DFT results

Crystal	Symmetry	Theory	Remark	Energy of mixing from InGaS3 and InAlS3 in the R32 structure [meV/atom]
In2AlGaS6	R3	RPBE	doubtful: it includes the strain energy of another functional's geometry	-0.404